According to r2SCAN meta-GGA, InGa3AsSb3 in #8 (under 6 GPa) has a longest distance from Ga to its first shell of neighbours of 2.860 Å and a change in volume of -8.294 %. At the r2SCAN meta-GGA level, InGaPSb in #25 (biaxial ε∥ = +3%, (100) plane) shows a longest distance from Ga to its first shell of neighbours of 2.685 Å and a strain normal to the (100) plane of -1.573 %. At the HSE06 hybrid DFT level, InGa2AlAs4 in #38 shows a longest distance from Ga to its first shell of neighbours of 2.510 Å. At the r2SCAN meta-GGA level, Li3Sc3Ag3Al2Ga in #44 (biaxial ε∥ = +0.5%, (001) plane) shows a longest distance from Ga to its first shell of neighbours of 2.821 Å and a strain normal to the (001) plane of -0.531 %. According to r2SCAN meta-GGA, GaAlS2Se in #8 (biaxial ε∥ = -0.5%, (100) plane) has a longest distance from Ga to its first shell of neighbours of 2.422 Å and a strain normal to the (100) plane of 0.157 %. According to r2SCAN meta-GGA, GaAlB2N4 in #38 (biaxial ε∥ = -0.75%, (001) plane) has a longest distance from Ga to its first shell of neighbours of 1.886 Å and a strain normal to the (001) plane of 0.493 %. At the r2SCAN meta-GGA level, InGa6As5Sb2 in #44 (under 3 GPa) shows a longest distance from Ga to its first shell of neighbours of 2.577 Å and a change in volume of -4.198 %. According to r2SCAN meta-GGA, ScGa2AlN4 in #65 (biaxial ε∥ = +3%, (010) plane) has a longest distance from Ga to its first shell of neighbours of 2.200 Å and a strain normal to the (010) plane of -2.378 %. At the r2SCAN meta-GGA level, In2Ga2AsSb3 in #25 (biaxial ε∥ = +1%, (100) plane) shows a longest distance from Ga to its first shell of neighbours of 2.685 Å and a strain normal to the (100) plane of -0.598 %. At the HSE06 hybrid DFT level, In2Ga4PAs5 in #25 (-2.4% uniaxial deformation along [001]) shows a longest distance from Ga to its first shell of neighbours of 2.472 Å and a mean transverse strain of 0.792 %. At the r2SCAN meta-GGA level, GaAl2N3 in Immm (-1.5% biaxial strain in the (010) plane) shows a longest distance from Ga to its first shell of neighbours of 2.079 Å and a strain normal to the (010) plane of 1.363 %. According to HSE06 hybrid DFT, InGaS2 in #11 (biaxial ε∥ = +1.6%, (010) plane) has a longest distance from Ga to its first shell of neighbours of 2.369 Å and a strain normal to the (010) plane of -0.124 %. According to r2SCAN meta-GGA, Ga2SeTe2 in Cc (-1% biaxial strain in the (010) plane) has a longest distance from Ga to its first shell of neighbours of 2.686 Å and a strain normal to the (010) plane of 0.521 %. At the r2SCAN meta-GGA level, InGaAl2N4 in #12 (under 7.5 GPa) shows a longest distance from Ga to its first shell of neighbours of 2.146 Å and a change in volume of -2.918 %. According to DFT (PBEsol), Ga3NP2 in #44 (biaxial ε∥ = +0.8%, (001) plane) has a longest distance from Ga to its first shell of neighbours of 2.348 Å and a strain normal to the (001) plane of -0.820 %. According to r2SCAN meta-GGA, Ca2AuGa3 in #8 (-1.6% uniaxial deformation along [001]) has a longest distance from Ga to its first shell of neighbours of 3.320 Å and a mean transverse strain of 0.331 %.